* monoclinic ordered Al₀.₂₅In₀.₇₅P₀.₂₅As₀.₇₅ [#8]: r2SCAN mean bond length at the In site for 6-fold coordination 2.811 Å, mean bond length at the Al site for 6-fold coordination 2.657 Å
* monoclinic ordered In₀.₅Ga₀.₅VO₄ [#12]: r2SCAN mean bond length at the In site for 6-fold coordination 2.173 Å, mean bond length at the Ga site for 6-fold coordination 1.985 Å